compound  space group  functional  energy separation between the two highest valence bands [eV]
Li2PO2N  Cmc21, No. 36  DFT-r2SCAN  0.00
NaSeF5  Pnma, No. 62  DFT-r2SCAN  0.00
VRhO4  I41md, No. 109  DFT-r2SCAN  0.64
Pb3K2Cl8  C2/m, No. 12  r2SCAN+rVV10  0.00
LaSeF  P63/mmc, No. 194  r2SCAN+rVV10  0.00
RbTaBr6  F-43m  r2SCAN+rVV10  0.00
Cs2V2O6·H2O  Pbcm, No. 57  DFT-r2SCAN  0.00
Dy2GeBr2  P-3m1, No. 164  r2SCAN+rVV10  0.00
KZnGaCl4  P21/m  r2SCAN+rVV10  0.00
ZrMgO3  R-3, No. 148  DFT-r2SCAN  0.01
C18H17N3OS  P-1  r2SCAN+rVV10  0.11
PdAg2F6  P42/mnm, No. 136  DFT-r2SCAN  0.00
ZnKRb2Cl5  I4/mcm, No. 140  r2SCAN+rVV10  0.00
CeRaN2  P63/mmc, No. 194  DFT-r2SCAN  0.34
C18H13NO2  P-1, No. 2  r2SCAN+rVV10  0.30
ZnSrF4  P21/c, No. 14  DFT-r2SCAN  0.00